Calculated properties

Task: estimate the HSE06 on r²SCAN geometries result for an O atom (bonded to 2 In and 1 Ga; 3.24 Å from the defect) at interstitial H (charge -1; as H on metal; nearest metals In at 1.8 Å, Zn at 2.0 Å, In at 2.8 Å, Ga at 2.9 Å and Zn at 3.2 Å) in amorphous mixed oxide of indium, gallium and zinc in the atomic proportions 1:3:2 (remark: such values missed their lab check; a learned potential made the glass; usually not the lowest form at this charge).
Answer: ¹⁷O quadrupole coupling C_Q (eQV_zz/h) 3.40 MHz